Simulation summary

| crystal | symmetry | method | result | measured |
|---|---|---|---|---|
| orthorhombic Pd3Fe | Imm2, orthorhombic | DFT (r2SCAN) | magnetic moment at the Fe site 3.48 Bohr magnetons | Pd3Fe (Cu3Au type, Pm-3m): ordered moment 2.86 μB (for Fe) |
| LiCr2VO6 | R3 | r²SCAN+U | magnetic moment at the V site 0.24 Bohr magnetons | - |
| tetragonal Pt12RhCo3 | P4/mmm, tetragonal | DFT (r2SCAN) | magnetic moment at the Rh site 0.83 Bohr magnetons | - |
| monoclinic VBeCsTe3 | P21/m, monoclinic | r²SCAN+rVV10 | magnetic moment at the V site 2.08 Bohr magnetons | - |
| LiTlNpBr5 | C2/c | r²SCAN+U | magnetic moment at the Np site 3.78 Bohr magnetons | - |
| cubic PtCo3N | Pm-3m, cubic | DFT (r2SCAN) | magnetic moment at the Co site 1.70 Bohr magnetons; magnetic moment at the Pt site 0.30 Bohr magnetons; magnetic moment at the N site 0.14 Bohr magnetons | - |
| BaSrPdGa | R3m | r²SCAN+rVV10 | magnetic moment at the Pd site 0.07 Bohr magnetons; magnetic moment at the Ga site 0.06 Bohr magnetons | - |
| rhombohedral U3BiRb3Se8 | R-3m, rhombohedral | r²SCAN+rVV10 | magnetic moment at the U site 2.46 Bohr magnetons | - |
| monoclinic NpNaCl6 | C2/m, monoclinic | r²SCAN+rVV10 | magnetic moment at the Np site 2.15 Bohr magnetons | - |
| rhombohedral PdRh2CoSc4 | R-3m, rhombohedral | DFT (r2SCAN) | magnetic moment at the Co site 1.46 Bohr magnetons; magnetic moment at the Rh site 0.22 Bohr magnetons; magnetic moment at the Pd site 0.11 Bohr magnetons | - |
| orthorhombic MnK5Cl8 | Cmmm, orthorhombic | r²SCAN+U+rVV10 | magnetic moment at the Mn site 3.80 Bohr magnetons | - |
| rhombohedral VCrMn2Te6 | R3, rhombohedral | r²SCAN+rVV10 | magnetic moment at the Cr site 3.27 Bohr magnetons; magnetic moment at the V site 2.25 Bohr magnetons | - |
| orthorhombic AuNiFe | Imm2, orthorhombic | DFT (r2SCAN) | magnetic moment at the Fe site 3.24 Bohr magnetons; magnetic moment at the Ni site 0.75 Bohr magnetons; magnetic moment at the Au site 0.07 Bohr magnetons | - |
| cubic VMnRb2F6 | Fm-3m, cubic | r²SCAN+U | magnetic moment at the Mn site 4.26 Bohr magnetons; magnetic moment at the V site -2.27 Bohr magnetons | - |
| cubic AmLiCs2I6 | Fm-3m, cubic | r²SCAN+rVV10 | magnetic moment at the Am site 6.01 Bohr magnetons; magnetic moment at the I site -0.03 Bohr magnetons | - |
| Cs2NiCo3F12 | C2/m | r²SCAN+U | magnetic moment at the Ni site -1.71 Bohr magnetons | - |
| NaGdTi2O6 | Pmn21 | DFT (r2SCAN) | magnetic moment at the Gd site 6.87 Bohr magnetons | - |
| Ti2VIr2CuAl2 | P-4m2 | DFT (r2SCAN) | magnetic moment at the Ti site -0.05 Bohr magnetons; magnetic moment at the V site 2.00 Bohr magnetons; magnetic moment at the Cu site -0.07 Bohr magnetons | - |
| tetragonal W2PuNaO8 | I-4, tetragonal | DFT (r2SCAN) | magnetic moment at the Pu site 4.46 Bohr magnetons | - |
| monoclinic VCuCaTe3 | P21/m, monoclinic | r²SCAN+rVV10 | magnetic moment at the Cu site -0.07 Bohr magnetons; magnetic moment at the V site 2.24 Bohr magnetons | - |
| CsReH2Br8 | C2/m | r²SCAN+rVV10 | magnetic moment at the Re site 1.42 Bohr magnetons | - |
| cubic MoFr2Br6 | Fm-3m, cubic | r²SCAN+U+rVV10 | magnetic moment at the Mo site 1.62 Bohr magnetons | - |
| rhombohedral AlRu3Y2 | R-3m, rhombohedral | DFT (r2SCAN) | magnetic moment at the Y site -0.13 Bohr magnetons; magnetic moment at the Ru site 0.84 Bohr magnetons | - |
| Ti6Be23 | Fm-3m | DFT (r2SCAN) | magnetic moment at the Ti site 0.32 Bohr magnetons | - |